Computed values

Crystal	Space group	Functional	Calculated band gap [eV]	lab value
monoclinic LuMg2TaN4	C2/c	DFT (r2SCAN)	1.07	-
BaTeS3	Pnma	hybrid DFT (HSE06)	2.71	-
orthorhombic strontium sulfate	Cmcm	DD-r2SCANH with spin-orbit coupling	10.28	-
orthorhombic Li2AgO2	Immm	DFT (r2SCAN)	0.65	-
tetragonal LuIn	P4/mmm	DFT (r2SCAN)	0.00	-
monoclinic chromium(II) sulfide	C2/c	hybrid DFT (HSE06)	1.99	-
tetragonal TlSnTe2	I-42m	hybrid DFT (HSE06)	0.18	-
triclinic CdTcI2Cl4	P-1	hybrid DFT (HSE06)	0.80	-
rhombohedral Hg2WSe2	R3m	HSEsol	0.38	-
orthorhombic BaCuScSe3	Cmcm	hybrid DFT (HSE06)	1.48	-
Li2CaThSe4	Pm	hybrid DFT (HSE06)	2.97	-
orthorhombic Sr2ScGaO5	-	DD-r2SCANH with spin-orbit coupling	5.75	-
tetragonal Fe2Ir2Al	I4/mmm	DFT (r2SCAN)	0.00	-
hexagonal KAs4O6Br	P6/mmm	DD-r2SCANH with spin-orbit coupling	5.39	-
trigonal Na2SnN2	P-3m1	hybrid DFT (HSE06)	0.00	-
monoclinic Li3Ti4O9	Cm	DFT (r2SCAN)	0.00	-
RbLiCrO4	P63	hybrid DFT (HSE06)	4.42	-
rhombohedral Sr4Ni2V2O11	R-3m	r2SCAN+U	2.14	-
A15 triniobium tin	-	DFT (r2SCAN)	0.00	band gap 0 eV (A15, a metal, no gap)
tetragonal CdInAlTe4	I-4	HSEsol	1.97	-
K5Co2Fe3O10	I-4	r2SCAN+U	1.42	-
monoclinic KCu3Cd(CN)6	C2	DFT (r2SCAN)	2.46	-
hexagonal NaLa2Cu3P3	P6_3/mmc	DFT (r2SCAN)	0.00	-
Ag2TeI6	C2	hybrid DFT (HSE06)	1.67	-